[optB88-vdW] PtNi6 in R-3m, FM (remark: doubtful: it includes the strain energy of another functional's geometry): formation energy per atom = 0.04 eV/atom
[GLLB-SC] ScGa2BAs4 in Pm: conduction-band effective mass = 0.08 m₀
[PBE] Sr2TiSnO6 in P4/mmm: incompressibility = 155 GPa
[MACE-MPA-0 (machine-learned potential)] HfTa2C3 in I4/mmm, +1.6% [100] uniaxial strain: strain energy per atom = 4.923 meV/atom, uniaxial normal stress (compression negative) = 8.502 GPa
[PBE] CdZnO2 in P3m1, +1% biaxial strain in the (0001) plane: (0001) out-of-plane strain = -0.935 %
[GW (G₀W₀@PBE)] Si5Ge3 in P-43m, P = 1 GPa: calculated bandgap = 0.89 eV
[LDA] LiZnN in P42/mmc: theoretical density = 5.106 g cm⁻³, average distance from each atom to its closest neighbor = 2.089 angstrom; vs observed: LiZnN (antifluorite type, F-43m): density = 4.61 g/cm³
[PBEsol] CuIr in P-3m1: theoretical density = 16.27 g cm⁻³, average distance from each atom to its closest neighbor = 2.586 angstrom, cell parameter a = 2.667 angstrom, unit-cell edge length c = 16.95 angstrom, average distance from the Cu site to its 12 nearest neighbors = 2.608 angstrom